Simulation summary

When Mo(CH₂CHCHCH₂)₃ adsorbed on Mo(110) with a precoverage of 9.1 NH nm⁻² (supercell area of 1.75 nm²) is calculated with rev-vdW-DF2 (remark: an adsorbed state may be short-lived; the layer has a lower arrangement that the search missed), the d(C_ads–Mo_surf), shortest is 2.25 Å, the max. Mo-C bond length (adsorbate) is 2.48 Å and the d_max(C-C) within the adsorbate is 1.49 Å.